Calculated properties

cubic Cs2GeCl6 (cesium hexachlorogermanate) in Fm-3m, germanium-site aluminum by r2SCAN+rVV10 with HSE06 band edges -> (0/−1) thermodynamic transition level above the valence band edge 2.02 eV, (0/−1) thermodynamic transition level below the conduction band edge 1.44 eV
monoclinic Ge2HfO6 in C2/c, germanium-site antimony by hybrid DFT (HSE06) -> (+1/−1) thermodynamic transition level above the valence band edge 3.89 eV, (+1/−1) thermodynamic transition level below the conduction band edge 2.07 eV
orthorhombic AsBiCa2O6 in Cmc21, interstitial hydrogen by hybrid DFT (HSE06) -> (+1/−1) thermodynamic transition level above the valence band edge 3.12 eV, (+1/−1) thermodynamic transition level below the conduction band edge 1.41 eV
rhombohedral Lu3ScO6 (lutetium scandium oxide) in R-3, lutetium self-interstitial by DD-RSH-CAM -> (+3/+2) thermodynamic transition level above the valence band edge 4.91 eV, (+3/+2) thermodynamic transition level below the conduction band edge 2.40 eV, (+2/+1) thermodynamic transition level above the valence band edge 5.38 eV, (+2/+1) thermodynamic transition level below the conduction band edge 1.93 eV, (+1/0) thermodynamic transition level above the valence band edge 6.64 eV, (+1/0) thermodynamic transition level below the conduction band edge 0.68 eV
tetragonal AlBCu2Se4 in I-4, boron-site beryllium by r2SCAN with HSE06 band edges -> (0/−1) thermodynamic transition level above the valence band edge 0.10 eV, (0/−1) thermodynamic transition level below the conduction band edge 2.54 eV
bixbyite In2O3 in Ia-3, C on O's site next to W on In's site by hybrid DFT (HSE06) (remark: C_O–W_In(+7) has rearranged away from the named sites; the host may rearrange around C_O–W_In(+7); C_O–W_In(+7) may not be converged; C_O–W_In(+6) has rearranged away from the named sites; the host may rearrange around C_O–W_In(+6); C_O–W_In(+6) may not be converged; a level of C_O–W_In may be missing) -> (+7/+6) thermodynamic transition level above the valence band edge 1.09 eV, (+7/+6) thermodynamic transition level below the conduction band edge 1.51 eV
thortveitite-type zinc diphosphate, zinc-site copper by hybrid DFT (HSE06) -> (0/−1) thermodynamic transition level above the valence band edge 3.89 eV, (0/−1) thermodynamic transition level below the conduction band edge 2.04 eV
orthorhombic Ba2Ge (barium germanide) in Pnma, germanium-site nitrogen by hybrid DFT (HSE06) (remark: further charges may be stable) -> (+1/0) thermodynamic transition level above the valence band edge 0.31 eV, (+1/0) thermodynamic transition level below the conduction band edge 0.00 eV